compound, space group, case, theory, result
Hg₂W₃MoSe₈, P3̄m1, temperature: 300, r2SCAN+rVV10, c-axis lattice thermal conductivity at 300 K from the Boltzmann transport equation with r2SCAN 0.20 W/(m·K)
ruthenium ditelluride (RuTe₂), P3̄1m, temperature: 300, r²SCAN, c-axis lattice thermal conductivity at 300 K from the Boltzmann transport equation with r2SCAN 10.47 W/(m·K); r2SCAN isotope effect P = (κ_pure − κ_nat)/κ_nat on the lattice thermal conductivity at 300 K 7.3 %
AlGe₂Si₂As, Imm2, temperature: 300, r²SCAN, c-axis lattice thermal conductivity at 300 K from the Boltzmann transport equation with r2SCAN 70.84 W/(m·K); r2SCAN isotope effect P = (κ_pure − κ_nat)/κ_nat on the lattice thermal conductivity at 300 K 21.1 %
Ba₃LaInP₄, P4̄3n, temperature: 300, r²SCAN, c-axis lattice thermal conductivity at 300 K from the Boltzmann transport equation with r2SCAN 0.59 W/(m·K)
Ag₂ZnSiTe₄, I4̄, temperature: 300, r²SCAN, c-axis lattice thermal conductivity at 300 K from the Boltzmann transport equation with r2SCAN 1.20 W/(m·K)
PdPtS2, P42/m, temperature: 300, r²SCAN, c-axis lattice thermal conductivity at 300 K from the Boltzmann transport equation with r2SCAN 23.12 W/(m·K)
Zn₂Sb₃As, P4₁, temperature: 300, r²SCAN, c-axis lattice thermal conductivity at 300 K from the Boltzmann transport equation with r2SCAN 4.75 W/(m·K)
actinium phosphide (AcP), Fm3̄m, temperature: 300, r²SCAN, c-axis lattice thermal conductivity at 300 K from the Boltzmann transport equation with r2SCAN 11.31 W/(m·K)